Simulation summary

r2SCAN+rVV10 run on SnGe2As3 in C2/m finished: magnetic moment = 0.00 μB per atom
DFT-r2SCAN run on Co3 Fe2 Mn1 in P4/mmm finished: magnetic moment = 2.33 μB per atom